## monoclinic ZrO2 (space group #14), F_O–F_O center, charge +1, spin 1/2, on the O site with 3 Zr at a mean 2.09 Å and the O site with 3 Zr at a mean 2.09 Å, about C1 symmetry, nucleus: Zr with 7 O at 2.07 to 2.27 Å, 3.28 Å from the atom with the most spin
HSE06 hybrid DFT results
remark: not checked against measurements
CQ(⁹¹Zr): -16.8 MHz
asymmetry parameter η: 0.33

## ordered Hf0.5Zr0.5O2 (space group #7), H_i–Mg_Hf center, polar orthorhombic phase, Hf and Zr in alternate (001) planes, charge 0, spin 1/2, about C1 symmetry, nucleus: Zr with 7 O at 2.02 to 2.28 Å, 2.27 Å from the atom with the most spin
r²SCAN on HSE06 geometries results
remark: this charge is never the stable one
CQ(⁹¹Zr): -32.9 MHz
spin density integrated over the atom's Voronoi cell: -0.011 electrons